DFT results

RuPdIr2Si8 (P2/m), at 2.5 GPa; DFT-PBE; cell parameter a 6.914 Å; b 4.073 Å; lattice parameter c 6.969 Å; crystal density 7.328 g/cm³; average nearest-neighbor distance 2.449 Å; mean distance d_avg of the 8 nearest atoms from the Pd site 2.496 Å
rhombohedral Si5CGe4 (R3m), +2% (0001) biaxial strain; r2SCAN+SOC; electronic density of states near the Fermi level (within about 0.2 eV) 0.059 states/eV per atom
Ce2SnSiO8 (I-4m2); PBE0; computed energy gap 3.67 eV
orthorhombic Na2TaNbO6 (Pmm2); DFT (LDA); computed energy gap 2.11 eV